{"compound": "α-cristobalite SiO2(101) slab bearing 4.9 single silanols (≡Si-OH) per square nanometer of surface", "system": "band of the Si-O stretch of OH bonded to Si (mixed with the motion of the slab's own bonds; bend of OH bonded to Si; the 2nd highest in wavenumber of 3 such; 2 modes per cell) at the reacting site after the step O-H* + Si(nPr)(OMe)3 → O-Si(OMe)3* + C3H8, cell covering 1.6 square nanometres", "method": "PBEsol", "remark": "not checked against measurements; the product may have lower forms", "per-cell infrared absorption intensity for light polarized normal to the surface [km/mol]": 120}